Calculated properties

SiO<sub>2</sub> (amorphous, OH surface density 4.1/nm²), etch step (*O)3SiF + SF4(g) → (*O)2SiF2 + *OSF3 (SF4 breaking the Si-O back bond), attack on the 1.60 Å bond of the Si with pre-reaction bonds to F (1.58 Å) and O (1.60, 1.61, 1.63 Å), in a cell of 1.45 nm² | RPBE//r²SCAN+rVV10 (remark: r2SCAN+rVV10 missed its lab check on barriers; one patch of a glass that a learned potential made; one site of one small amorphous model; the reference surface relaxed to a lower form; the surface is metastable, as it has a lower form) | E<sub>a</sub> (from the adsorbed state) 1.38 eV | ΔE‡ measured from the separated reactants 1.45 eV | reverse barrier 0.26 eV
MoS<sub>2</sub> monolayer in which one upper S atom in 16 is vacant, etch step ClF3(g) → ClF2 (near the surface, with no covalent bond to it) + F (on 3 Mo), where the ClF2 is held as an anion (ClF3 breaking its Cl-F bond), supercell cross-section 1.40 nm² | r²SCAN+rVV10 (remark: not checked against measurements; no saddle was found; the barrier from the intact adsorbed state is unknown) | kinetic barrier from the starting point of the reaction pathway 0.00 eV
hydroxylated (0001) surface of wurtzite-type ZnO, bearing 5.6 bridging OH groups per square nanometre, reaction OH* + EtOH → OEt* + H2O (surface group's replacement), periodic surface cell, 1.08 nm² | r²SCAN+rVV10 (remark: not checked against measurements; a barrierless path may exist; a higher saddle may lie on the way; a lower path may exist; the polar slab has an unscreened field; the product isn't quite the equation's; the saddle covers only a later part of the step) | reaction barrier referenced to the starting point of the path 0.11 eV | apparent barrier referenced to separated reactants -1.20 eV | overall energy barrier including desorption (largest rise from any state to a later one) 1.19 eV
adsorbate-free Ir(111), reaction O2 → O* + O* (dissociative adsorption), periodic surface cell, 1.02 nm² | rev-vdW-DF2//r²SCAN+rVV10 (remark: r2SCAN+rVV10 missed its lab check on barriers) | E<sub>a</sub> from the adsorbed state 0.10 eV | apparent barrier referenced to separated reactants -1.33 eV
β-Si3N4(0001) with 6.0 NH2 and 6.0 NH per nm², etch step (*N)2(*NH)TiF + HF(g) + H2O(g) → (*N)2TiF2···*NH2 + H2O(g) (HF adding across the Ti-N back bond (to *NH), with H2O as the proton's relay; Ti in place of the reacting Si atom), 1.50 nm² cell | HSE06-D3(BJ)//r²SCAN+rVV10 with a CCSD(T) cluster correction (remark: r2SCAN+rVV10 missed its lab check on barriers; a lower path may exist) | E<sub>a</sub> (from the adsorbed state) 1.15 eV
clean anatase TiO<sub>2</sub>(001), etch step *Ti + *OH + HCl(g) → *Ti-Cl + H2O(g) (HCl turning OH into H2O; once the site has reacted with 1 HCl), 1.28 nm^2 surface supercell | r²SCAN+rVV10 (remark: not checked against measurements; a higher saddle may lie on the way; a lower path may exist; a spin crossing wasn't calculated; the path doesn't form the gaseous product; the saddle covers only a later part of the step; the surface is metastable, as it has a lower form) | E<sub>a</sub> from the adsorbed state 0.13 eV | energy of the TS referenced to the separated reactants -0.25 eV
2×1-reconstructed clean Ge(001), reaction GeH3C4H9(g) → GeH2C4H9* + H* (dissociative adsorption) at the two atoms of one dimer (bare Ge and bare Ge), periodic surface cell, 2.56 nm² | rev-vdW-DF2//r²SCAN+rVV10 (remark: r2SCAN+rVV10 missed its lab check on barriers) | E<sub>a</sub> from the adsorbed state 0.63 eV | apparent barrier referenced to separated reactants 0.01 eV | reverse barrier 1.59 eV | effective energy barrier (largest climb from any state to any later state on the path) 0.63 eV
clean (-111) face of m-HfO<sub>2</sub>, reaction SiH3(NiPr2) → SiH3* + NiPr2* (dissociative adsorption), slab area 1.31 nm² per cell | rev-vdW-DF2//r²SCAN+rVV10 (remark: r2SCAN+rVV10 missed its lab check on barriers; a higher saddle may lie on the way) | activation energy E<sub>a</sub> measured from the adsorbed state 0.06 eV | E(TS) − E(separated reactants) -1.08 eV | reverse barrier 0.03 eV | overall E<sub>a</sub> (max. rise from any state to a later state) 0.06 eV